DFT results

| crystal | space group | theory | remark | formation energy [eV/atom] |
|---|---|---|---|---|
| ordered Ba0.75Sr0.25Si2 | R32 | r2SCAN meta-GGA | doubtful: it includes the strain energy of another functional's geometry | -0.42 |
| ordered Zr0.5Ti0.5Se2 | Cmmm | MACE-MPA-0 (machine-learned potential) | - | -1.07 |